Calculated properties

HSE gives SrCuScTeSe2 (Cmcm) a calculated band-gap energy of 1.14 eV.
HSE gives Hf₂MoO₆ (P1̄, No. 2) a calculated band-gap energy of 1.83 eV.
In experiments on Cs2AgBiCl6 (Fm-3m), the band gap is 2.77 eV (double perovskite). HSE gives Cs2AgBiCl6 double perovskite (Fm-3m) a calculated band-gap energy of 2.76 eV.
HSE gives BaTa₄S₈ (P1̄, No. 2) a calculated band-gap energy of 0.00 eV.